Calculated properties

Task: estimate the r²SCAN result for a marcasite-type As2Os(010) slab (top layer As, then Os).
Answer: position of filled surface states above the valence band edge 0.29 eV, depth of empty surface states below the conduction band minimum 0.12 eV and tensile surface stress τ averaged over in-plane directions 0.9 N/m